Task: estimate the r2SCAN+rVV10 result for Na2(BF4)F [P21/c] (treated as non-magnetic).
Answer: average volume per atom 11.6 Å3/atom

Q: What does hybrid DFT (HSE06) give for CsMgF3 [Pm-3m]?
A: The theoretical Eg is 9.01 eV.

Task: estimate the DFT (r2SCAN) result for SrGeF [R-3m].
Answer: clamped-ion dielectric permittivity ε(∞) 8.43, lowest Γ-point optical vibrational wavenumber 87 cm-1, max. Gamma-point phonon frequency (incl. LO/TO splitting) 338 cm-1, lowest polar transverse optical phonon frequency ωTO 89 cm-1 and static birefringence Δn(0) 0.53

Experimentally, CdS (P63mc) has a hole mass of 0.8 m_e (wurtzite).
Q: What does a calculation of effective masses (r2SCAN on HSE06+D3's structure, without spin-orbit coupling) give for wurtzite cadmium monosulfide?
A: The hole effective mass in the lightest direction is 1.08 m₀, the hole effective mass in the heaviest direction is 1.44 m₀, the vertical energy spacing from the valence band edge to the next band below is 0.00 eV, the smallest vertical gap to the next band up among states near the conduction band edge is 1.48 eV and the smallest energy separation to the next band among states near the valence band maximum is 0.00 eV.